Computed values

r²SCAN run on amorphous In-Ga-Zn oxide (In:Ga:Zn = 1:1:4), Zn atom (bonded to 4 O; 3.80 Å from the defect) at an O vacancy (charge +2; the missing O was bonded to 1 In, 1 Ga and 2 Zn; nearest metals Zn at 2.6 Å, In at 2.6 Å, Ga at 2.7 Å, Zn at 2.8 Å and Ga at 3.2 Å) (remark: such values missed their lab check; a learned potential made the glass) finished: ⁶⁷Zn C_Q = 29.9 MHz, asymmetry parameter η of the electric field gradient tensor = 0.27